Calculated properties

With PBEsol on r2SCAN+rVV10 geometries, we obtain for a shorted Al0.86Sc0.14N thin-film capacitor (wurtzite structure, (0001) orientation) with MoN(0001) electrodes terminated by nitrogen (t = 8 cation layers, ordered zigzag chains of minority cations, MoN (NiAs type) strained to film, monodomain, abrupt interfaces) (remark: the same calculation in r2SCAN+rVV10 missed its lab check; an electrode reconstructed; sensitive to spin; includes any change in the interface's bonding) a change in electron barrier height on polarisation reversal (pointing away from the electrode minus towards it) of -0.68 eV.
With rev-vdW-DF2, we obtain for the band of the rock of SiH3 bonded to Si (2 modes per cell) at the reacting site after the step Si2H6(g) → SiH3* + SiH3* (at the two atoms of one dimer (bare Si and bare C)) on Si(001)-2×1 with all other surface sites capped by H (2.4 nm² per periodic cell) (remark: the product may have lower forms) an intensity-weighted harmonic frequency ΣI_iω_i/ΣI_i of 495 1/cm.
Calculations on O on N's site with added H near the interface of Si3N4 on the polar faces of GaN (d = 1.4 Å into GaN, interface 1: Ga-polar GaN(0001)/Si3N4) with HSE06 (remark: one site in one model; a metastable level; includes a wider rearrangement of the stack; this method missed its lab check) yield an E(+1/0) − E_V, with E_V of GaN of 0.82 eV.
Calculations on a surface Ga atom (bonded to 3 O, and to N of the adsorbate; 1.1 Å below the adsorbate-free surface's top heavy atom) beside intact adsorbed SiH2(NHtBu)2 on OH-terminated amorphous InGaZnO4 (6.9 OH nm⁻²) (areal coverage of 0.43 per square nanometer) with r2SCAN on r2SCAN+rVV10 geometries (remark: one small patch, and a learned potential made the glass; the surface is metastable, as it has a lower form; a bond of the surface opens) yield a Ga Bader charge (ground state) of 1.84 e and a QTAIM charge of Ga in the presence of the core hole, including the hole's charge of 2.21 e.
Calculations on HfS2 (P-3m1) with P on 5.56% of the S sites (1.7×10²¹ cm⁻³) (neutral dopants periodically arranged in the layered bulk, cell fixed to the undoped r2SCAN+rVV10 one, spin-orbit interaction omitted) with TASK on r2SCAN+rVV10 geometries (remark: not checked against measurements) yield a change in energy with doping of the lowest level split from the top of the valence band, for minority spin of -0.243 eV, a spectral weight of the lowest minority-spin level formed by the splitting of the top of the valence band of 40 %, a change in energy with doping of the next-to-lowest level split from the top of the valence band, for minority spin of 0.571 eV and a minority-spin spectral weight of the second-lowest level of the split valence band edge of 50 %.
Calculations on P incorporated on the Zn sublattice (P_{Zn}) in zincblende zinc selenide (No. 216) (defect charge of +1) with PBEsol (remark: from a small supercell, whose images affect the defect strongly) yield an onsite force constant Φ_ii of the phosphorus atom along any direction of 6.3 eV/Å².
Calculations on a Zn atom (bonded to 4 O at 1.92 to 2.05 Å) (the higher in coupling of 2 such) in amorphous In-Ga-Zn-O (In:Ga:Zn = 1:1:4) (pristine, quenched model 5) with r2SCAN with semicore states (remark: such values missed their lab check; a learned potential made the glass) yield a QCC C_Q for Zn-67 of 14.6 MHz.
With optB88-vdW//rev-vdW-DF2, we obtain for the reaction Si3H8* → SiH3SiH2SiH2* + H* on Si-terminated tetragonal WSi2(112) precovered with 9.6 CO per nm² (slab cell with a surface area of 1.24 nm²) (remark: the same calculation in rev-vdW-DF2 missed its lab check on clean surfaces' barriers; the layer has a lower arrangement that the search missed; the surface itself rearranges; counts from the reactant's rearranged layer; the top may be too high, as its layer is in a higher form than the reactant's; the search may have missed a lower arrangement of the layer; may include a further rebuilding of the surface; the layer is metastable; only an estimate, as no saddle converged; the top lies below the separated reactants or products) a transition-state level on the energy profile, with the gas-phase reactant as zero of 0.75 eV.
Calculations on InAs (F-43m) (in shear on (111) along [1-10], other stresses relaxed) with r2SCAN yield a minimum eigenvalue of the acoustic tensor at 28% shear strain of 3.1 GPa.
Calculations on antipolar orthorhombic (Pbca) Hf0.5Zr0.5O2 with Ga on 9.38% of the cation sites and V on 9.38% of the cation sites (stress-free, one quasi-random Hf13Zr13Ga3V3O64 cell) with r2SCAN+rVV10 yield an effective coordination number (ECN) of V of 4.4, a mean bond distance of V to its bonded neighbours of 1.844 Å, an effective coordination number (ECN) of O of 3.2 and a mean bond distance of O to its bonded neighbours of 2.081 Å.
With PBEsol on HSE06 geometries, we obtain for a defect pair of C incorporated on the Al sublattice and Ca incorporated on the Al sublattice (C_{Al}–Ca_{Al}) in α-aluminum oxide (No. 167) (q = -3, S = 1/2, approximately C1 symmetry) a total net spin on aluminum atoms of 0.05 electrons, a total net spin on carbon atoms of 0.69 electrons, a total net spin on calcium atoms of 0.00 electrons and a total net spin on oxygen atoms of 0.25 electrons.
With PBEsol ΔSCF on r2SCAN+rVV10 geometries, we obtain for a surface Ti atom (bonded to 5 Si, and to 2 C of the adsorbate; level with the adsorbate-free surface's top heavy atom) beside intact adsorbed Mo(CO)6 on bare TiSi2 (001) substrate (C54 phase) (areal coverage of 0.64 per square nanometer) (remark: its lab check passed, but had no case like this; the thin slab distorts; the surface is metastable, as it has a lower form; its calibration, in a metal, may not carry over; at best metastable, as a reacted form is lower) a Ti 2p3/2 BE (vs. E_F, one-point calibration to experiment) of 454.01 eV.
With HSE06, we obtain for Sn on Al's site in wurtzite AlN (P63mc) (charge 0, spin 1/2, about Cs symmetry, nucleus: Al with 4 N at 1.89 to 1.90 Å, 5.24 Å from the atom with the most spin, mean of 2 alike) (remark: this charge is never the stable one) a ²⁷Al nuclear quadrupole coupling constant (NQCC) of 1.69 MHz, an asymmetry parameter η of 0.26, a Voronoi spin population of the atom of 0.003 electrons, a N_s↑ − N_s↓ in the atom's PAW sphere of 0.001 electrons and a p-projected spin magnetization within the atom's PAW sphere of 0.001 electrons.
Calculations on an O atom (bonded to 3 Ga; 2.96 Å from the defect) at interstitial H (charge -1; as a hydroxyl; nearest metals Ga at 2.4 Å, Zn at 2.5 Å, Zn at 2.7 Å, Ga at 3.2 Å and Ga at 3.2 Å) in Ga-Zn-O in the amorphous phase (Ga:Zn at. ratio 2:1) with r2SCAN (remark: such values missed their lab check; a learned potential made the glass; metals trap two of the electrons) yield an oxygen-17 quadrupolar coupling C_Q of 5.58 MHz and an electric field gradient asymmetry parameter of 0.29.
Calculations on the reaction N-H* + N-Zr(NMe2)3* → (N)2Zr(NMe2)2* + HNMe2 (later ligand exchange; following N-H* + Zr(NMe2)4 → N-Zr(NMe2)3* + HNMe2; the grafted Zr is bonded to one NH and one NH2 of the surface) on β-Si3N4(0001) slab with 6.0 NH2 and 6.0 NH surface sites per nm² (A_cell = 1.50 nm²) with rev-vdW-DF2//r2SCAN+rVV10 (remark: not checked against measurements) yield a reaction energy to the infinitely separated products, at the most favorable site found of 0.35 eV.
Calculations on S on O's site in rutile SnO2 (P42/mnm) (net spin 0 μB at charge +2 and 1 μB at charge +1, in a metastable form at charge +2) with HISS (remark: one charge is never the lowest (negative U); this method missed its lab check) yield an ε(+2/+1) − E_v of 1.77 eV and an E_c − ε(+2/+1) of 2.28 eV.
With PBE0-D3(BJ)//ωB97X-D3(BJ), we obtain for HfI4 + HN(CH3)2 → Hf(N(CH3)2)I3 + HI (protonolysis, gas phase) (remark: the same calculation in ωB97M-V missed its lab check on transition metals' reaction enthalpies) a molar reaction enthalpy Δ_rH at T = 298 K of 45.5 kJ/mol.
With harmonic transition-state theory on optB88-vdW//rev-vdW-DF2, we obtain for the reaction Ir(EtCp)(CO)2* → Ir(cyclo[C(CHCH3)CHCHCHCH])(CO)2* + H* on Ir(111) precovered with 5.6 CO per nm² (1.61 nm² cell) (remark: the same calculation in rev-vdW-DF2 missed its lab check on clean surfaces' barriers; may be too fast, as any rise to the separated fragments isn't counted) a log10 of the forward rate coefficient in s⁻¹ at 200 °C of 5.6, a log10 of the forward rate coefficient in s⁻¹ at 300 °C of 6.8 and a log10 of the forward rate coefficient in s⁻¹ at 400 °C of 7.6.
Calculations on the reaction Al-O-H* + TiCl4 → Al-O-TiCl3* + HCl (next cycle's ligand exchange; following O-H* + AlMe3 → O-AlMe2* + CH4 and then O-AlMe2* + H2O → O-AlMe(OH)* + CH4 and then O-AlMe(OH)* + H2O → O-Al(OH)2* + CH4; the grafted Al is bonded to one O and one OH of the surface) on α-cristobalite SiO2(101) surface with 4.9 single silanol groups/nm² (A_cell = 1.63 nm²) with transition-state theory on HSE06-D3(BJ)//r2SCAN+rVV10 (remark: r2SCAN+rVV10 missed its lab check on barriers; the starting surface has a lower form) yield a common logarithm of the reaction rate in s⁻¹ per open site under 1 Torr of reactant gas at 400 °C of 4.5, a base-10 logarithm of the forward reaction rate constant (s⁻¹) from the adsorbed complex at 100 °C of 5.1, a base-10 logarithm of the forward reaction rate constant (s⁻¹) from the adsorbed complex at 200 °C of 6.8, a base-10 logarithm of the forward reaction rate constant (s⁻¹) from the adsorbed complex at 300 °C of 8.0 and a base-10 logarithm of the forward reaction rate constant (s⁻¹) from the adsorbed complex at 400 °C of 8.8.
With HISS, we obtain for O_i in the interfacial region of Al2O3 on Si(001) (0.6 Å into the Si from interface 2, the lower (001) face of Si against Al2O3, bonded to 2 Si at charge 0, bonded to 2 Al at charge -2, Fermi level at the VBM of Si, against O2 molecules) (remark: one site in one model; not converged with the cell's size; not checked against measurements) a formation energy (q = 0) of -3.94 eV.
With r2SCAN+rVV10 on rescaled r2SCAN geometries, we obtain for the V_Hf–O complex in hafnium diboride (HfB2) (No. 191) (remark: not checked against measurements) a log₁₀ c_v for 50% O trapping at 100 °C (c_v in vacancies per host atom) of -25.6, a log₁₀ c_v for 50% O trapping at 400 °C (c_v in vacancies per host atom) of -14.8 and a log₁₀ c_v for 50% O trapping at 800 °C (c_v in vacancies per host atom) of -9.8.
Calculations on an O vacancy with 2 H atoms added near the interface between amorphous Al2O3 and β-Ga2O3(-201) (at a depth of 3.3 Å inside the β-Ga2O3, measured from interface 1) with HISS (remark: one site in one model; the passivant doesn't stay bonded at the defect; not checked against measurements) yield a binding energy (positive if bound) relative to 2 free H atoms (Fermi level at the VBM of β-Ga2O3) of 10.64 eV.
Calculations on an In atom (bonded to 6 O; to 5 O without the defect; 3.92 Å from the defect) at an O vacancy holding two H (charge +2; as one H on metal and a hydroxyl; the missing O was bonded to 4 In; nearest metals In at 2.2 Å, In at 2.2 Å, In at 2.2 Å, In at 2.7 Å and In at 3.8 Å) in In-Ga-O in the amorphous phase (In:Ga at. ratio 3:1) with r2SCAN (remark: such values missed their lab check, which had only other elements; a learned potential made the glass; the sign means little, as η is near 1) yield a ¹¹⁵In NMR quadrupolar coupling parameter C_Q of 299 MHz and an electric field gradient asymmetry parameter of 1.
Calculations on the reaction Hf(OCH3)2* + 2 F* → Hf vacancy + HfF2(OCH3)2(g) at a top Hf atom (originally bonded to 6 F; already out on the surface, 6.3 Å from its lattice site) on fluorine-terminated m-HfO2(-111) with a F surface density of 18.3 nm⁻² (rebuilt surface, 1.31 nm² simulation cell) with ωB97M-V//r2SCAN+rVV10 (remark: not checked against measurements; includes a rearrangement of the surface; the surface has many rebuilt forms, and lower ones may exist; the surface is metastable, as it has a lower form) yield an energy to desorb the etch product of 3.15 eV.